Computed values

Mg11Ga18S36 (space group P1); r2SCAN; self-trapped hole level depth: 2.08 eV
Ti3SnO8 (space group P2); r2SCAN; self-trapped hole level depth: 1.72 eV; self-trapping energy for holes: 0.57 eV; STH level depth on oxygen: 1.72 eV
SiO2 (space group I-42d); r2SCAN; self-trapped hole level depth: 1.98 eV; self-trapping energy for holes: 0.85 eV
TiSi5O12 (space group P2); r2SCAN; self-trapped hole level depth: 1.95 eV; self-trapping energy for holes: 0.69 eV